formula	space group	case	method	remark	result
Sn3GeSi10	R3m	neutral vacant Sn site (Va(Sn)) (site 1 of 3), 42-atom cell, from the pure elements	rev-vdW-DF2	doubtful: it includes the strain energy of another functional's geometry	formation energy 0.89 eV
Ti2NbC2N	I4mm	neutral interstitial C (C(i)), 30-atom cell, from the pure elements	PET-OMat-S (machine-learned potential)	-	formation energy 4.54 eV
BaSr2FeO5 (010)	Immm	8.8 Å film	r2SCAN meta-GGA	doubtful	density of states within about 0.2 eV of the Fermi level 0.059 states/eV per atom; spin polarisation near the Fermi level -31.65 %; largest spin moment on one atom 3.826 μB
C15 NbCr2	-	Sc atom occupying a Nb lattice site (Sc(Nb)), 1 in 8	GGA-PBEsol	-	substitution energy 0.08 eV
Sc3Rh (010)	Pnma	4.2 Å film	optPBE-vdW	-	work function 2.99 eV
TiSn2S2Se4	C2/m	sheet, 1 layer	rVV10	-	work function 5.94 eV
SrSn2Se3	P-3m1	As atom occupying a Se lattice site (As(Se)) (next to 6 Sn), 1 in 12	PBE0-1/3	doubtful	theoretical widest gap near the Fermi level 0.682 eV; net spin moment of the cell 0.500 μB; largest spin moment on one atom 0.043 μB
Ga6Al2N5As3	P1	neutral H interstitial, 32-atom cell, from the pure elements	PET-OMat-S (machine-learned potential)	-	formation energy 0.28 eV
La2Rh2Pd	Immm	-	HSE06 hybrid DFT	-	density of states within about 0.2 eV of the Fermi level 0.310 states/eV per atom
TaNbN	P-3m1	Zr atom occupying a Nb lattice site (Zr(Nb)), 1 in 8	r2SCAN meta-GGA	-	density of states within about 0.4 eV of the Fermi level 0.425 states/eV per atom
NaN3	R-3m	-	MACE-MPA-0 (machine-learned potential)	-	volume 16.0 Å³/atom
ordered K0.5Na0.5HgBr3 (11-20)	R-3	7.1 Å film	r2SCAN meta-GGA	-	ionization energy 7.00 eV